Calculations on Ti4C2AsSe (P-6m2) with DFT (r2SCAN) yield a mean atomic volume of 13.4 Å³/atom.

Calculations on Zr₂P₂Te (Immm) with DFT (r2SCAN) yield a D_calc of 4.863 g/cc, an average nearest-neighbor distance of 2.671 angstrom, an a of 3.905 angstrom, a lattice parameter b of 5.185 angstrom, a lattice constant c of 12.55 angstrom and an average nearest-neighbor distance at the 4-coordinate P site of 2.594 angstrom.

With hybrid DFT (HSE06), we obtain for CuAu-I-type PtMn a magnetization M of 0.00 μB per atom.

Calculations on Ta₂Pd₂GeSi (Pmc2₁) with PBEsol+DMFT yield a largest screened d-shell local moment in the paramagnetic phase of 0.019 μ_B, a largest instantaneous d-shell magnetic moment of 0.793 μ_B and a m*/m_band of 1.010.